Calculations on Fe2PtNi (Pmm2, #25) (-1% biaxial strain in the (010) plane) with LDA yield a density of states within about 0.2 eV of the Fermi energy of 0.898 states/eV per atom, an average vF of 2.916 10⁵ m/s, a spin polarization near the Fermi level of -27.05 %, a max. atomic spin moment ms of 2.571 μB, a strain-induced change in total energy of 3.622 meV per atom and an average of the two in-plane principal stresses (tension taken as positive) of -5.010 GPa. Calculations on PtPd4NiSi3 (Pm, #6) with RPBE yield a density of states within about 0.2 eV of the Fermi energy of 0.262 states/eV per atom. Calculations on Ba2PbSnO6 (P4/mmm, #123) with LDA (remark: doubtful) yield a density of states within about 0.2 eV of the Fermi energy of 0.241 states/eV per atom. With rSCAN, we obtain for PdHgPb4 (I422, #97) (+2% uniaxial strain along [001], other dimensions held) a density of states within about 0.2 eV of the Fermi energy of 0.399 states/eV per atom. With RPBE, we obtain for SrZn2 (Fd-3m, #227) a density of states within about 0.2 eV of the Fermi energy of 0.697 states/eV per atom. With PBEsol, we obtain for GaAlB2N4 (P3m1, #156) (at 8 GPa) a density of states within about 0.2 eV of the Fermi energy of 0.366 states/eV per atom. Calculations on SrCu2O3 (Cmmm, #65) (at 3 GPa) with r²SCAN yield a density of states within about 0.2 eV of the Fermi energy of 0.301 states/eV per atom. Calculations on LuSi2 (lutetium disilicide) (P6/mmm, #191) (+1.5% biaxial strain in the (0001) plane, other dimensions held) with PBE+D3 yield a density of states within about 0.2 eV of the Fermi energy of 0.525 states/eV per atom, an average vF of 7.086 10⁵ m/s, a strain-induced change in total energy of 4.546 meV per atom and an average of the two in-plane principal stresses (tension taken as positive) of 3.317 GPa. Calculations on perovskite strontium cobaltite (-2% biaxial strain in the (001) plane) with PBE yield a density of states within about 0.2 eV of the Fermi energy of 0.630 states/eV per atom, a spin polarization near the Fermi level of -74.85 % and a max. atomic spin moment ms of 1.884 μB. Experiment gives SrCoO3 (cubic perovskite, Pm-3m) an ordered moment of 2.5 μB (single crystal, for Co, high-pressure synthesis). Calculations on Rb2WCl6 (Fm-3m, #225) (at 1.5 GPa) with PBE yield a density of states within about 0.2 eV of the Fermi energy of 1.196 states/eV per atom. Calculations on TiWCr2C2 (P4mm, #99) (-0.75% uniaxial strain along [110]) with PBEsol yield a density of states within about 0.2 eV of the Fermi energy of 0.604 states/eV per atom, a strain-induced change in total energy of 1.168 meV per atom and a uniaxial stress (tension positive) of -4.482 GPa. With r²SCAN, we obtain for FeIrNi2 (Fm-3m, #225) (remark: doubtful) a density of states within about 0.2 eV of the Fermi energy of 1.314 states/eV per atom and an average vF of 3.287 10⁵ m/s. Calculations on Ge2SbGaTe5 (P3m1, #156) (+1.5% biaxial strain in the (0001) plane) with revPBE (remark: doubtful) yield a density of states within about 0.2 eV of the Fermi energy of 0.232 states/eV per atom. Calculations on Sr2TiRuO6 (P4/mmm, #123) (+2.4% biaxial strain in the (001) plane, other dimensions held) with PBEsol yield a density of states within about 0.2 eV of the Fermi energy of 0.384 states/eV per atom, a strain-induced change in total energy of 17.71 meV per atom and an average of the two in-plane principal stresses (tension taken as positive) of 9.778 GPa. Calculations on PbSiCSn (Pmm2) (on the lattice of GeSiCSn) with PBE yield a density of states within about 0.2 eV of the Fermi energy of 0.270 states/eV per atom and an average vF of 8.557 10⁵ m/s. With MS2, we obtain for CuAlO2 (copper aluminum oxide) (P3m1, #156) (remark: doubtful) a density of states within about 0.2 eV of the Fermi energy of 0.247 states/eV per atom. With rev-vdW-DF2, we obtain for GaAl3S4 (I-42m, #121) (at 2.5 GPa) a density of states within about 0.2 eV of the Fermi energy of 0.069 states/eV per atom. With MS2, we obtain for Al2PSb (P4/mmm, #123) a density of states within about 0.2 eV of the Fermi energy of 0.465 states/eV per atom and an average vF of 5.960 10⁵ m/s. With PBEsol, we obtain for Pt5IrGe2Si (Pm) a density of states within about 0.2 eV of the Fermi energy of 0.434 states/eV per atom. Calculations on Ni3IrGe2Si2 (I4mm, #107) (-1% uniaxial strain along [110]) with PBE yield a density of states within about 0.2 eV of the Fermi energy of 0.230 states/eV per atom, a strain-induced change in total energy of -0.018 meV per atom and a uniaxial stress (tension positive) of -0.154 GPa. With PBEsol, we obtain for fcc niobium a density of states within about 0.2 eV of the Fermi energy of 1.500 states/eV per atom and an average vF of 5.015 10⁵ m/s. With PBEsol, we obtain for AlB2-type niobium diboride (P6/mmm, #191) a density of states within about 0.2 eV of the Fermi energy of 0.333 states/eV per atom and an average vF of 8.340 10⁵ m/s. With LDA, we obtain for SnC (tin carbide) (Imm2, #44) a density of states within about 0.2 eV of the Fermi energy of 0.284 states/eV per atom. Calculations on Na4HgTl3 (P-4m2) with PBE (remark: doubtful) yield a density of states within about 0.2 eV of the Fermi energy of 0.269 states/eV per atom. Calculations on Ga3Sb2As (P3m1, #156) (-0.75% biaxial strain in the (0001) plane) with PBEsol yield a density of states within about 0.2 eV of the Fermi energy of 0.028 states/eV per atom, a strain-induced change in total energy of 1.316 meV per atom and an average of the two in-plane principal stresses (tension taken as positive) of -0.972 GPa. Calculations on IrAgCuIn (Pmmm, #47) with AM05 yield a density of states within about 0.2 eV of the Fermi energy of 0.273 states/eV per atom and an average vF of 6.802 10⁵ m/s. Calculations on Cu2In3 (C2/m, #12) with r2SCAN+D3(BJ) yield a density of states within about 0.2 eV of the Fermi energy of 0.335 states/eV per atom. Calculations on CuInSn (Cm) with LDA yield a density of states within about 0.2 eV of the Fermi energy of 0.324 states/eV per atom and an average vF of 11.35 10⁵ m/s. Calculations on Zr4Si3Ge (P2/m, #10) with PW91 yield a density of states within about 0.2 eV of the Fermi energy of 0.412 states/eV per atom. With PBEsol, we obtain for NaTiO2 (R-3m, #166) (on the lattice of NaScO2) a density of states within about 0.2 eV of the Fermi energy of 0.374 states/eV per atom, an average vF of 1.619 10⁵ m/s, a spin polarization near the Fermi level of 90.94 % and a max. atomic spin moment ms of 0.836 μB. With PBE+D3(BJ), we obtain for In2SbBi (P4mm, #99) a density of states within about 0.2 eV of the Fermi energy of 0.264 states/eV per atom and an average vF of 6.533 10⁵ m/s. With rev-vdW-DF2, we obtain for VFe2Co (P4/mmm, #123) (+1.5% uniaxial strain along [100], other dimensions held) (remark: doubtful) a density of states within about 0.2 eV of the Fermi energy of 1.054 states/eV per atom, an average vF of 2.142 10⁵ m/s, a spin polarization near the Fermi level of -67.41 % and a max. atomic spin moment ms of 1.761 μB.